Simulation summary

- LiSi in I41/a: r2SCAN with spin–orbit coupling (remark: The undoped crystal's own electrons and holes change the coefficient by 10 μV/K or more up to 10¹⁹ per cm³ at 300 K, up to 10²⁰ at 600 K and up to 10²⁰ at 900 K, and the second set's often at heavier doping and lower temperature too. Those values, of which some even have their sign reversed, hang on the gap, and on giving electrons and holes the same relaxation time. r2SCAN usually makes a gap too narrow. HSE06 gives these bands a gap of 0.23 eV) undoped conductivity over relaxation time (a, 300 K) 0.78 ×10¹⁸ per Ω m s, undoped conductivity over relaxation time (a, 600 K) 3.5 ×10¹⁸ per Ω m s, undoped conductivity over relaxation time (a, 900 K) 8.2 ×10¹⁸ per Ω m s, undoped conductivity over relaxation time (c, 300 K) 0.58 ×10¹⁸ per Ω m s, undoped conductivity over relaxation time (c, 600 K) 2.7 ×10¹⁸ per Ω m s, undoped conductivity over relaxation time (c, 900 K) 7.2 ×10¹⁸ per Ω m s